Calculated properties

When the gas-phase reaction AlMe2Cl(PMe3) → AlMe2Cl + PMe3 is calculated with a collision-limit estimate on ωB97M(2)//PBE0-D3(BJ) (remark: not checked against measurements), the log10 k_∞ (s⁻¹), upper bound, 200 °C is 7.2, the log10 k_∞ (s⁻¹), upper bound, 300 °C is 9.1 and the log10 k_∞ (s⁻¹), upper bound, 400 °C is 10.5.

When the gas-phase reaction W(NMe2)6 → W(NMe2)5 + NMe2 is calculated with a collision-limit estimate on ωB97M-V//PBE0-D3(BJ) (remark: not checked against measurements), the log10 k_∞ (s⁻¹), upper bound, 200 °C is -1.3, the log10 k_∞ (s⁻¹), upper bound, 300 °C is 2.7 and the log10 k_∞ (s⁻¹), upper bound, 400 °C is 5.4.

When the gas-phase reaction Pt(CO)3(NH3) → Pt(CO)2(NH3) + CO is calculated with a collision-limit estimate on ωB97M-V//PBE0-D3(BJ) (remark: not checked against measurements; at the collision or kT/h limit), the log10 k_∞ (s⁻¹), upper bound, 400 °C is 13.1.

We ran a collision-limit estimate on r²SCAN-D4//PBE0-D3(BJ) on the gas-phase reaction GaCl2 → GaCl + Cl (remark: not checked against measurements) and found that its log10 k_∞ (s⁻¹), upper bound, 200 °C is -8.8, its log10 k_∞ (s⁻¹), upper bound, 300 °C is -4.6 and its log10 k_∞ (s⁻¹), upper bound, 400 °C is -1.6.